First-principles data

* non-crystalline Ta2O5 with 4.7 surface OH groups per square nanometer, reaction O-H* + Ru(cymene)(chd) → O-Ru(cymene)(chd·H)* (Ru(cymene)(chd) = (1,3-cyclohexadiene)(p-cymene)ruthenium), surface cell area 1.27 nm², p = 10 Pa: transition-state theory on optB88-vdW//r²SCAN+rVV10 (remark: r2SCAN+rVV10 missed its lab check on sticking probabilities; a lower path may exist; one patch of a glass that a learned potential made; the slab has a lower form) Arrhenius parameter Ea for the rate constant from the adsorbed state at 250 °C 0.82 eV, log10 of the surface reaction rate constant relative to the adsorbed state, k in s⁻¹, T = 250 °C 4.1, log10 of the forward turnover frequency in s⁻¹ at 250 °C, neglecting the reverse reaction 3.4
* non-crystalline HfO2 with 6.7 surface OH groups per square nanometer, tetraisopropoxohafnium adsorbed on a full inhibitor layer of aniline (bound by aniline + OH* → C6H6N* + H2O; 4.2 per nm²), slab cell with a surface area of 1.19 nm²: transition-state theory on rev-vdW-DF2//r²SCAN+rVV10 (remark: not checked against measurements; crowded by its periodic images; one patch of a glass that a learned potential made; with estimated vibrations) molecular desorption activation energy from the local Arrhenius slope at 250 °C 0.76 eV, log10 of the rate constant for non-dissociative desorption in s⁻¹ at 150 °C 10.8, log10 of the rate constant for non-dissociative desorption in s⁻¹ at 250 °C 12.5
* pristine Cu(111), reaction [C6H6N]* + Ru(EtCp)(dmpd) → dmpd* + [C6H6N]Ru(EtCp) (Ru(EtCp)(dmpd) = (2,4-dimethylpentadienyl)(ethylcyclopentadienyl)ruthenium) at a full inhibitor layer of aniline (bound by aniline → C6H6N* + ½ H2; 5.4 per nm²), less one molecule per cell,, slab cell with a surface area of 1.48 nm²: optB88-vdW//r²SCAN+rVV10 (remark: not checked against measurements; a surface atom is drawn up, over an unknown barrier) E(separated products) − E(separated reactants) 3.83 eV
* TiN (100), bare, reaction CCTBA → Co2(CO)6* + C6H10* (CCTBA = dicobalt hexacarbonyl tert-butylacetylene) at a full inhibitor layer of aniline (bound by aniline → C6H6N* + ½ H2; 4.5 per nm²), surface cell area 1.78 nm², p = 10 Pa: transition-state theory on r²SCAN+rVV10 (remark: not checked against measurements; a surface atom is drawn up, over an unknown barrier; from a constrained structure, not a true saddle; its electronic state is in doubt; the final products' energy is unknown; the inhibitors move aside, over an unknown barrier; with estimated vibrations) lg(r_net / s⁻¹) per site, competing pathways excluded, T = 150 °C -62.3, lg(r_net / s⁻¹) per site, competing pathways excluded, T = 250 °C -50.8, lg(r_net / s⁻¹) per site, competing pathways excluded, T = 350 °C -43.0
* hydroxylated wz-ZnO(0001) slab with a bridging OH surface density of 5.6 nm⁻², HfCl4 adsorbed on a full inhibitor layer of (dimethylamino)trimethylsilane (bound by SiMe3(NMe2) + H* → SiC3H9* + C2H7N; 2.8 per nm²), less one molecule per cell,, slab cell with a surface area of 1.44 nm²: HSE06-D3(BJ)//r²SCAN+rVV10 (remark: not checked against measurements; includes a rearrangement of the surface; the polar slab has an unscreened field) molecular ΔE_ads (negative for binding) -3.90 eV
* Si(100)-(2×1), with one Cl on each dimer atom, reaction Cl* + Si3H8 → SiH3* + SiH2(SiH3)Cl, 1.18 nm² cell: HSE06-D3(BJ)//r²SCAN+rVV10 (remark: not checked against measurements; other bonds change too) energy of the adsorbed products relative to the separated reactants -0.66 eV, E(separated products) − E(separated reactants) -0.29 eV, by-product desorption energy 0.38 eV
* amorphous SiO2 with 4.1 OH per nm², reaction O-H* + NiCp2 → O-Ni(C5H5)* + CpH (NiCp2 = bis(cyclopentadienyl)nickel) at a full inhibitor layer of (dimethylamino)trimethylsilane (bound by SiMe3(NMe2) + H* → SiC3H9* + C2H7N; 2.8 per nm²), 1.45 nm² cell, gas at 10 Pa: transition-state theory on optB88-vdW//r²SCAN+rVV10 (remark: not checked against measurements; one patch of a glass that a learned potential made; the slab has a lower form; with estimated vibrations) Arrhenius parameter Ea for the rate constant from the adsorbed state at 250 °C 2.64 eV, log10 of the surface reaction rate constant relative to the adsorbed state, k in s⁻¹, T = 250 °C -13.1, log10(k_rev/s⁻¹) at 250 °C 4.6, log10 of the reactive sticking probability at 250 °C -23.2
* pristine W(110), reaction Mo(MeCp)(CO)2(NO) → O* + C8H7MoNO2* (Mo(MeCp)(CO)2(NO) = dicarbonyl(methylcyclopentadienyl)(nitrosyl)molybdenum) at a full inhibitor layer of butanethiol (bound by BuSH → C4H9S* + ½ H2; 6.1 per nm²), less one molecule per cell,, slab cell with a surface area of 1.48 nm²: rev-vdW-DF2//r²SCAN+rVV10 (remark: not checked against measurements; from a constrained structure, not a true saddle; the inhibitors move aside, over an unknown barrier; the reference layer relaxed to a lower form; the top may be a constrained point on the way into the layer) apparent activation energy relative to the separated reactants 1.48 eV
* pristine Ru(0001), tetrakis(dimethylamido)hafnium adsorbed on a full inhibitor layer of pentanenitrile (bound by BuCN → C5H8N* + ½ H2; 2.5 per nm²), slab cell with a surface area of 1.57 nm²: transition-state theory on rev-vdW-DF2//r²SCAN+rVV10 (remark: not checked against measurements; with estimated vibrations) log10 of the rate constant for non-dissociative desorption in s⁻¹ at 150 °C 12.3
* a-MoO3 surface (4.1 OH nm⁻²) representing the native oxide of molybdenum, reaction O-H* + Hf(NMe2)4 → O-Hf(NMe2)3* + HNMe2 (Hf(NMe2)4 = tetrakis(dimethylamido)hafnium) at a full inhibitor layer of bis(dimethylamino)dimethylsilane (bound by SiMe2(NMe2)2 + H* → SiC4H12N* + C2H7N; 2.0 per nm²), surface cell area 1.46 nm², p = 10 Pa: transition-state theory on HSE06-D3(BJ)//r²SCAN+rVV10 (remark: not checked against measurements; from a constrained structure, not a true saddle; one patch of a glass that a learned potential made; the true top may be higher; with estimated vibrations) lg(r_net / s⁻¹) per site, competing pathways excluded, T = 150 °C 4.1, lg(r_net / s⁻¹) per site, competing pathways excluded, T = 250 °C 4.1
* Si0.5Ge0.5(100), with OH on each dimer's Si and H on its Ge, on alternate sides of the row, reaction MoCl5 → MoCl4* + Cl* (opening one of the surface's Si-Ge bonds), 1.22 nm² cell, gas at 10 Pa: transition-state theory on r²SCAN+rVV10 (remark: this method missed its lab check on sticking probabilities; one random arrangement of the alloy; the product can fall back, so it assumes a further step that takes 1 s; with estimated vibrations) lg(r_net / s⁻¹) per site, competing pathways excluded, T = 150 °C 0.2, lg(r_net / s⁻¹) per site, competing pathways excluded, T = 250 °C 2.5, lg(r_net / s⁻¹) per site, competing pathways excluded, T = 350 °C 2.2, lg(r_net / s⁻¹) per site, competing pathways excluded, T = 450 °C 0.0
* amorphous Al2O3 with a surface F density of 7.2 nm⁻², reaction Ru(EtCp)2 → Ru(EtCp)* + EtCp* (Ru(EtCp)2 = bis(ethylcyclopentadienyl)ruthenium), slab cell with a surface area of 1.11 nm²: rev-vdW-DF2//r²SCAN+rVV10 (remark: not checked against measurements; one patch of a glass that a learned potential made; the slab has a lower form) energy of the adsorbed products relative to the separated reactants 2.03 eV
* pristine Mo(110), reaction C5H13O2Si* + H2 → C5H14O2Si + H* at a full inhibitor layer of trimethoxy(propyl)silane (bound by Si(nPr)(OMe)3 → SiC5H13O2* + CH2O* + ½ H2; 2.0 per nm²), slab cell with a surface area of 1.54 nm²: optB88-vdW//r²SCAN+rVV10 (remark: r2SCAN+rVV10 missed its lab check on layers' densities and losses; a lower path may exist; an unconfirmed saddle; the saddle may be that of another motion) activation energy from the adsorbed state 0.99 eV, apparent activation energy relative to the separated reactants 0.92 eV
* 2×1 reconstruction of Si(100) saturated with one Cl per dimer atom, compared against amorphous SiO2 carrying 4.1 OH per nm², initial uptake of Si3H8 with no inhibitor, under 10 Pa of precursor: transition-state theory on r²SCAN+rVV10 (no better than guessing on published processes) (remark: this method missed its lab check on sticking probabilities; first steps on ideal surfaces, not a film's selectivity; one patch of a glass that a learned potential made; the limits are for a further step that takes 1 s or no time; the slab has a lower form; this approach missed its lab check on selectivity; uptake on Cl-terminated Si is rough) lower-bound log10 uptake selectivity (rate on Cl-terminated Si over rate on SiO2) at 400 °C -4.3, lower-bound log10 uptake selectivity (rate on Cl-terminated Si over rate on SiO2) at 500 °C -3.8, lower-bound log10 uptake selectivity (rate on Cl-terminated Si over rate on SiO2) at 600 °C -3.4, upper limit at 400 °C of log10(uptake rate on Cl-terminated Si / uptake rate on SiO2) -3.1, upper limit at 500 °C of log10(uptake rate on Cl-terminated Si / uptake rate on SiO2) -2.6, upper limit at 600 °C of log10(uptake rate on Cl-terminated Si / uptake rate on SiO2) -2.2
* pristine Pt(111), reaction [C2H3O2]* + Ru(tmm)(CO)3 → [C2H3O2]Ru(tmm)(CO)2* + CO (Ru(tmm)(CO)3 = tricarbonyl(trimethylenemethane)ruthenium) at a full inhibitor layer of acetic acid (bound by AcOH → C2H3O2* + ½ H2; 7.2 per nm²), surface cell area 1.67 nm², p = 10 Pa: transition-state theory on optB88-vdW//r²SCAN+rVV10 (remark: not checked against measurements; an unconfirmed saddle; with estimated vibrations) lg(r_net / s⁻¹) per site, competing pathways excluded, T = 150 °C -19.6, lg(r_net / s⁻¹) per site, competing pathways excluded, T = 250 °C -16.2, lg(r_net / s⁻¹) per site, competing pathways excluded, T = 350 °C -13.9
* OH-covered Cu2O(100) (5.6 bridging OH per nm²), a model for native Cu oxide, reaction O-H* + MoO2(acac)2 → O-MoO2(acac)* + Hacac (MoO2(acac)2 = bis(acetylacetonato)dioxomolybdenum), slab cell with a surface area of 1.43 nm²: r²SCAN+rVV10 (remark: crowded by its periodic images; the saddle covers only part of the step) transition-state Bader charge of the reacting H atom 0.64 e, transition-state Bader charge of the reacting Mo atom 2.70 e